Compound; Symmetry; System; Functional; Remark; Result; measured
Mn8TlO13; R-3, rhombohedral; -; DFT (r2SCAN); -; largest spin moment on one atom 3.880 μB; -
CsFe2F5; C2/c; -; PBE+U; -; largest spin moment on one atom 3.780 μB; -
In2RuFeO6; R3; -; DFT (PBEsol); -; largest spin moment on one atom 3.618 μB; -
Gd2O3; P6/mmm, hexagonal; -; LAK; -; largest spin moment on one atom 6.710 μB; -
SrCuCrF6; P-31c, trigonal; -; DFT (r2SCAN); -; largest spin moment on one atom 2.910 μB; -
LuCrO3; Pnma; +2% biaxial strain in the (001) plane; DFT (PBEsol); not the ground state; "largest spin moment on one atom 2.328 μB; mean in-plane stress, positive in tension 6.809 GPa"; unstrained LuCrO3 (Pnma): ordered moment 2.51 μB (for Cr, 4.2 K)
AgCrHfS4; P2/m, monoclinic; uniaxial strain ∥ [100]: -0.8%; HSE03; -; largest spin moment on one atom 3.046 μB; -
CsRb2Cr2F9; P63/mmc; -; PBE+U; -; largest spin moment on one atom 2.900 μB; -